| compound | space group | case | method | result |
|---|---|---|---|---|
| cubic ScNi₂In | #225 | - | GGA-PBEsol | mean atomic volume 14.8 A^3/atom |
| KBaTeBr | R3m | - | r²SCAN | mean atomic volume 41.4 A^3/atom |
| monoclinic SnWO₄ | #7 | - | r²SCAN | crystal density 6.39 g/cm3; formation energy ΔE_cp relative to the most competing phases 42 meV/atom; E_coh 5.75 eV/atom |
| triclinic NbOBr₂ | #2 | gap: HSE06, wavelength: 589, thickness: 500 | r2SCAN with independent particles and HSE06's gap, at long wavelengths | long-wavelength refractive index (IPA) 2.35; independent-particle birefringence Δn in the long-wavelength limit 0.412 |
| cubic KTlCl₂ | #225 | - | r²SCAN | formation enthalpy -1.68 eV/atom |
| tetragonal CrGe₂ | #139 | element: Ge | PBEsol, harmonic | minimum PBEsol ω_opt at Γ (< 0 if imaginary) 195 cm^-1; highest Γ-point phonon frequency without LO-TO splitting (PBEsol) 284 cm^-1; lowest phonon frequency at cell-doubling q-points (PBEsol, negative if imaginary) 113 cm^-1; PBEsol frequency of the most unstable phonon mode (negative, or 0 if no mode is unstable) 0 cm^-1; maximum phonon frequency (PBEsol) 313 cm^-1; mean vibrational frequency calculated with the PBEsol functional 202 cm^-1 |
| SnI2 | Pnma | - | r2SCAN+rVV10, averaged at 300 K | ⟨m_h*⟩ 1.249 m_e |
| monoclinic BaCuBr₃ | #9 | - | HSE | calculated band gap 4.14 eV |